Formula	Symmetry	System	Method	Result
BGaP2	No. 156	(0001) in-plane biaxial strain of -1.6%	GGA-PBEsol	E_strained − E_unstrained 6.788 meV per atom; mean biaxial stress (tension positive) -4.422 GPa
CeO6Th2	No. 71	+0.8% strain applied along the [001] axis	GGA-PBEsol	E_strained − E_unstrained 0.606 meV per atom; axial stress under uniaxial loading (tensile positive) 1.684 GPa
cuprite red copper oxide	-	(001) in-plane biaxial strain of +1.2%	rigid-ion Morse (force field)	E_strained − E_unstrained -0.305 meV per atom; mean biaxial stress (tension positive) -0.322 GPa
rock-salt ZnO	Fm-3m	-0.5% biaxial strain in the (001) plane	LDA	E_strained − E_unstrained 0.378 meV per atom; mean biaxial stress (tension positive) -1.313 GPa
CdK2O6Se2	No. 166	(0001) in-plane biaxial strain of +0.5%	GGA-PBE	E_strained − E_unstrained 0.207 meV per atom; mean biaxial stress (tension positive) 0.569 GPa
indium monoantimonide-I	-	ε = +2% along [001], all other strain components zero	PET-OMat-S (machine-learned potential)	E_strained − E_unstrained 2.175 meV per atom; axial stress under uniaxial loading (tensile positive) 0.918 GPa
PtPdCo2Si4	Pm	-1% uniaxial strain along [010]	MACE-MPA-0 (machine-learned potential)	E_strained − E_unstrained 0.362 meV per atom; axial stress under uniaxial loading (tensile positive) -0.873 GPa
10H-carborundum	No. 156	+2% strain applied along the [1-100] axis	Tersoff (force field)	E_strained − E_unstrained 5.586 meV per atom; axial stress under uniaxial loading (tensile positive) 9.089 GPa
Li2NbO6Ta	No. 146	-2.25% biaxial strain in (11-20), no Poisson relaxation	PET-OMat-S (machine-learned potential)	E_strained − E_unstrained 10.83 meV per atom; mean biaxial stress (tension positive) -7.381 GPa
delafossite CuO2Sc	No. 166	ε = +2.4% along [0001], all other strain components zero	PET-OMAD-S (machine-learned potential)	E_strained − E_unstrained 8.191 meV per atom; axial stress under uniaxial loading (tensile positive) 8.545 GPa
IrRu4	No. 8	+3% strain applied along the [010] axis	MACE-MPA-0 (machine-learned potential)	E_strained − E_unstrained 21.08 meV per atom; axial stress under uniaxial loading (tensile positive) 15.29 GPa
Cd2MgO4Zn	No. 6	+3.6% biaxial strain in (001), no Poisson relaxation	MACE-MPA-0 (machine-learned potential)	E_strained − E_unstrained 21.33 meV per atom; mean biaxial stress (tension positive) 6.161 GPa